Calculated properties

r2SCAN+rVV10 run on bare W(110), reaction Hf(MeCp)2Me2 → C14H19Hf* + H* (by C-H scission; Hf(MeCp)2Me2 = dimethylbis(methylcyclopentadienyl)hafnium) at a full inhibitor layer of aniline (bound by aniline → C6H6N* + ½ H2; 2.0 per nm²), 1.48 nm² cell (remark: not checked against measurements) finished: reaction energy from the separated reactants to the adsorbed products = -1.44 eV
rev-vdW-DF2 run on Mo–F bond scission in MoF* to give Mo* and F* on C-modified Mo(110) (8.9 C adatoms per nm²), cell cross-section 1.12 nm^2 (remark: this method puts whole depositions too far uphill; the surface itself rearranges; the layer rearranges into a higher form than its reference, and a lower one may exist; the layer rearranges into a lower form than its reference; the layer has a lower arrangement that the search missed; may include a further rebuilding of the surface) finished: surface reaction energy ΔE, each adsorbate in its own cell = -0.31 eV
HSE06-D3(BJ)//r2SCAN+rVV10 run on a-SiO₂ (4.1 OH/nm²), reaction O-H* + Mo(PhEt)2 → O-Mo(PhEt)(PhEt·H)* (Mo(PhEt)2 = bis(ethylbenzene)molybdenum) at a full inhibitor layer of bis(dimethylamino)dimethylsilane (bound by SiMe2(NMe2)2 + H* → SiC4H12N* + C2H7N; 2.1 per nm²), less one molecule per cell,, simulation cell cross-section 1.45 nm² (remark: not checked against measurements; one patch of a glass that a learned potential made; the reference layer relaxed to a lower form; the slab has a lower form) finished: reaction energy from the separated reactants to the adsorbed products = -0.02 eV
r2SCAN on r2SCAN+rVV10 geometries run on a-HfO₂, reaction Hf-O + CH3OH → Hf-OCH3 + H-O of one molecule with one Hf-O bond, one typical site with d(Hf–O) = 2.17 Å, CN(attacked Hf) = 7 O, CN(leaving O) = 4 Hf, ∠Hf–O–Hf = 101°, 106° and 130° to this bond (remark: the same calculation in r2SCAN+rVV10 missed its lab check on reaction energies; a learned potential made the glass; other bonds change too; the search is unsure in glasses with a metal; the attacked bond doesn't fully break) finished: energy change on reaction, starting from the free gas and the gas-free glass (negative when favoured) = 3.39 eV
RPBE//rev-vdW-DF2 run on reaction CuI* + Si(CH3)3* → Cu* + SiI(CH3)3* on Cu(111) (remark: this method puts whole depositions too far uphill) finished: surface reaction energy ΔE, each adsorbate in its own cell = 0.27 eV
HSE06-D3(BJ)//r2SCAN+rVV10 with a ωB97M-V cluster correction run on Ge(100)-(2×1), with one Cl on each dimer atom, etch step (*Ge)2(*GeCl)GeCl + Cl(g) → (*Ge)2GeCl2 + *GeCl• (Cl• breaking the Ge-Ge dimer bond), 1.28 nm² cell (remark: not checked against measurements; without the halogen atom's spin-orbit coupling) finished: reaction energy from the separated reactants to the product = -1.71 eV
PBE0-D3(BJ) on r2SCAN+rVV10 geometries run on hydrogenated amorphous silicon carbonitride (SiCN:H) with 21% H (modelled as Si46N32C26H28), reaction Si-H + NH3 → Si-NH2 + H2 of one molecule with one Si-H bond, lowest found in a search over such bonds (remark: the same calculation in r2SCAN+rVV10 missed its lab check on reaction energies; the glass is a bond-switching model; this glass's gap and easiest reactions may be those of defects) finished: overall reaction energy from the separated molecule and glass to the reacted glass and gaseous by-product (negative if exothermic) = -0.80 eV
r2SCAN+rVV10//rev-vdW-DF2 run on reaction Ru(EtCp)2* + O* → Ru(cyclo[C(CHCH3)CHCHCHCH])(EtCp)* + OH* on Ru(10-11) (remark: this method puts whole depositions too far uphill) finished: surface reaction energy ΔE, each adsorbate in its own cell = -2.60 eV
HSE06-D3(BJ)//r2SCAN+rVV10 run on F-terminated α-Al₂O₃(0001) (15.3 F/nm²), ligand transfer F* + BCl3 → Cl* + BFCl2, which hands Cl to a top Al atom (originally bonded to 3 O and 3 F), 1.37 nm^2 surface supercell (remark: not checked against measurements; a surface atom is also pulled from its site; the product has a lower form) finished: ΔE (separated reactants → separated products) = 2.16 eV, desorption energy (E_des) of the gas-phase product = 0.44 eV
r2SCAN+rVV10//rev-vdW-DF2 run on dissociation step SiH₃N(CH₃)₂(a) → N(CH₃)₂(a) + SiH₃(a) on the Si-terminated (101̄1) slab of hexagonal MoSi₂ (remark: not checked against measurements) finished: surface reaction energy ΔE, each adsorbate in its own cell = -1.11 eV
RPBE//rev-vdW-DF2 run on Co(CH₂CHCH₂)(CO)₃(a) + H(a) → Co(CO)₃(a) + CH₃CHCH₂(a) on CoSi₂(111) (Si-terminated) (remark: this method puts whole depositions too far uphill; an adsorbed state has a lower form, perhaps behind a barrier) finished: surface reaction energy ΔE, each adsorbate in its own cell = -1.09 eV
rev-vdW-DF2 run on the reaction Ti(NH)F4* → Ti(NH)F3* + F* on N/Ti-terminated TiN(100) (remark: this method puts whole depositions too far uphill) finished: surface reaction energy ΔE, each adsorbate in its own cell = 0.00 eV